crystal  case  theory  remark  O 1s BE shift (initial state only) vs. mean O BE of the defect-free film [eV]  O 1s binding energy shift without final-state effects, relative to the same atom in the absence of the defect [eV]
am-InGaZnO4  O atom (bonded to 5 Zn; 3.95 Å from the defect) at interstitial H (charge +1; as a hydroxyl; nearest metals Zn at 2.3 Å, Ga at 2.4 Å, Zn at 2.8 Å, In at 3.0 Å and Ga at 3.1 Å)  r2SCAN meta-GGA  not checked against measurements; a learned potential made the glass; the structure isn't a minimum in HSE06; includes a lasting rearrangement of the glass; without the cell's charged background, about 0.2 eV higher per unit of positive charge; with the core hole its sign may differ  0.29  0.04